When Zr2VCN [C2, #5] is calculated with r2SCAN, the formation energy per atom is -1.0 eV atom⁻¹.
We ran r2SCAN on Sc9HfZr2 [Immm, #71] and found that its formation energy per atom is 0.1 eV atom⁻¹.
We ran r2SCAN on CsYHgBr6 [P312, #149] and found that its formation energy per atom is -1.7 eV atom⁻¹.
When WNbC2 [R3m] is calculated with MS2 (remark: doubtful: it includes the strain energy of another functional's geometry), the formation energy per atom is -0.2 eV atom⁻¹.
We ran HSE06 on RuIr2Zn6Pd3 [Cmmm] and found that its formation energy per atom is -0.4 eV atom⁻¹.
We ran MACE-MPA-0 (machine-learned potential) on LaYCuZn [P4mm, #99] and found that its formation energy per atom is -0.3 eV atom⁻¹.
We ran PBEsol on SrCaNBr [R-3m, #166] and found that its formation energy per atom is -1.5 eV atom⁻¹.
We ran HSE06 on Ti3Zn2Ga [P-3m1, #164] (remark: doubtful: it includes the strain energy of another functional's geometry) and found that its formation energy per atom is -0.3 eV atom⁻¹.
When BaAuZn2Sn [I4mm] is calculated with LAK (remark: doubtful: it includes the strain energy of another functional's geometry), the formation energy per atom is -0.4 eV atom⁻¹.
We ran r2SCAN+D3(BJ)-ATM on ilmenite-type ZnSiO3 [R-3, #148] (remark: doubtful: it includes the strain energy of another functional's geometry) and found that its formation energy per atom is -2.4 eV atom⁻¹. In experiments on ZnSiO3 (phase not stated), the formation enthalpy is -306.95 kcal/mol (298 K).
When ZnNi2Sb [Fm-3m, #225] is calculated with OFR2, the formation energy per atom is -0.1 eV atom⁻¹.
We ran WC on Mg3Y2Hf [P4/mmm, #123] and found that its formation energy per atom is 0.0 eV atom⁻¹.
We ran GAM on KGaH4 [F-43m, #216] and found that its formation energy per atom is -0.1 eV atom⁻¹.
We ran r2SCAN on GaAlB2Sb4 [Cm, #8] and found that its formation energy per atom is 0.2 eV atom⁻¹.
When Al2In2NP2As [Pm, #6] is calculated with PBEsol, the formation energy per atom is -0.4 eV atom⁻¹.
We ran vdW-DF on GaTaO4 [C2/m, #12] (remark: doubtful: it includes the strain energy of another functional's geometry) and found that its formation energy per atom is -2.6 eV atom⁻¹.
We ran r2SCAN on Li2BaCaSb2 [P-3m1] and found that its formation energy per atom is -1.1 eV atom⁻¹.
When ScGaCO [P63mc, #186] is calculated with MS0, the formation energy per atom is -1.5 eV atom⁻¹.
We ran PET-OMAD-S (machine-learned potential) on CsNa2LaCl6 [R3, #146] and found that its formation energy per atom is -2.0 eV atom⁻¹.
We ran r2SCAN+rVV10 on Ag2CdGeS2Te2 [Fmm2, #42] (remark: doubtful: it includes the strain energy of another functional's geometry) and found that its formation energy per atom is -0.3 eV atom⁻¹.
We ran AM05 on CsKNaLuF6 [I-4, #82] (remark: doubtful: it includes the strain energy of another functional's geometry) and found that its formation energy per atom is -3.2 eV atom⁻¹.
When Co4P4SeS3 [R3, #146] is calculated with PET-OMat-S (machine-learned potential), the formation energy per atom is -0.5 eV atom⁻¹.
When CdZn3Se3Te [R3m, #160] is calculated with PET-MAD-S 1.6 (machine-learned potential), the formation energy per atom is -0.8 eV atom⁻¹.
We ran AM05 on MoRuSi [I4mm, #107] and found that its formation energy per atom is -0.5 eV atom⁻¹.